Calculated properties

crystal & space group & system & method & remark & result \\
\hline
ZnInGaO4 & R3m & Br on O's site, ordered model, (1 Ga + 3 Zn)-coordinated O site, charge +1, no free-carrier scattering, 1e20 defects/cm³, averaged over directions & HSE06 (partly with r2SCAN force constants) + T-matrix and Boltzmann transport & the same calculation in r2SCAN missed its lab check on dopants that give free carriers; the defect's scattering is probably a little low; the real, disordered material conducts heat much less well & lattice thermal conductivity at 300 K with a boundary scattering length of 20 nm 4.91 W/m·K; lattice thermal conductivity at 300 K with a boundary scattering length of 100 nm 7.95 W/m·K; lattice thermal conductivity at 300 K with a boundary scattering length of 1000 nm 12.8 W/m·K \\
cubic BAs & #216 & nickel substitutional on boron (Ni_B), charge state +1, free-carrier scattering neglected & PBEsol (partly with r2SCAN force constants) + T-matrix and Boltzmann transport & the same calculation in r2SCAN missed its lab check on dopants that give free carriers; rough, as its electronic state depends on the k-points; the force constants are rough; sensitive to a small gap between the defect's levels & phonon thermal conductivity at 300 K and a defect density of 1 × 10¹⁷ cm⁻³ 1220 W/m·K; κ_ph (T = 300 K, n_def = 1 × 10¹⁸ cm⁻³) 985 W/m·K; κ_ph (T = 300 K, n_def = 1 × 10¹⁹ cm⁻³) 395 W/m·K; lattice thermal conductivity at 300 K for a defect concentration of 1 × 10²⁰ cm⁻³ 90.3 W/m·K \\